DFT results

When the H-transfer step from adsorbed CH3CCHC to the Rh(100) surface, CH3CCHC* → CH2CCHC* + H* is calculated with harmonic transition-state theory on r²SCAN+rVV10//rev-vdW-DF2 (remark: the same calculation in rev-vdW-DF2 missed its lab check on barriers), the log10 of the forward rate constant in s⁻¹ (200 °C) is 7.6, the log10 of the forward rate constant in s⁻¹ (300 °C) is 8.5, the log10 of the forward rate constant in s⁻¹ (400 °C) is 9.1 and the log10 of the backward rate constant in s⁻¹ (300 °C, per site at unit coverages) is 4.9.
We ran harmonic transition-state theory on optB88-vdW//rev-vdW-DF2 on chd* → cyclo[CH2CHCHCHCHCH]* + H* on the (111) facet of Ir precovered with 2.9 CH2CHCH2 per square nanometre (1.03 nm² cell, chd: 1,3-cyclohexadiene) (remark: the same calculation in rev-vdW-DF2 missed its lab check on clean surfaces' barriers; the layer rearranges into a higher form than its reference, and a lower one may exist; may be too fast, as any rise to the separated fragments isn't counted) and found that its log10 of the forward rate constant in s⁻¹ (200 °C) is 6.1, its log10 of the forward rate constant in s⁻¹ (300 °C) is 7.3 and its log10 of the forward rate constant in s⁻¹ (400 °C) is 8.2.